Calculated properties

## MgIrSn (Pnma)
r2SCAN results
mean imaginary part of the interband dielectric function from 800 to 2500 nm: 21

## La2InGe2 (P4/mbm)
r2SCAN results
mean imaginary part of the interband dielectric function from 800 to 2500 nm: 27

## Ti4GaAlO2 (P-6m2)
r2SCAN results
mean imaginary part of the interband dielectric function from 800 to 2500 nm: 31

## Ba2Ag4GeBi3 (P-4m2)
r2SCAN+rVV10 results
mean imaginary part of the interband dielectric function from 800 to 2500 nm: 19

## Zr4VFe5 (P4/mmm)
r2SCAN results
mean imaginary part of the interband dielectric function from 800 to 2500 nm: 45

## ErAlGe (Cmcm)
r2SCAN results
mean imaginary part of the interband dielectric function from 800 to 2500 nm: 24

## NbFeGa (Imma)
r2SCAN results
mean imaginary part of the interband dielectric function from 800 to 2500 nm: 39

## Ti3AlC (Cmcm)
r2SCAN results
mean imaginary part of the interband dielectric function from 800 to 2500 nm: 20